Calculated properties

Rb2KYF6 [P21/c] / r2SCAN / modulus of rigidity 13 GPa / Young modulus 35 GPa
CsTlPdF$_{6}$ [No. 216] / r2SCAN / mass density 5.61 g/cc / energy relative to competing phases 63 meV/atom / cohesion energy 3.38 eV atom⁻¹
Li$_{5}$Mg$_{24}$ [No. 217] / PBEsol / mass density 1.55 g/cc / DOS at E$_{F}$ 0.40 per eV per atom
CuIrO$_{2}$ [No. 166] / r2SCAN / mass density 9.78 g/cc / energy relative to competing phases 174 meV/atom / cohesion energy 4.74 eV atom⁻¹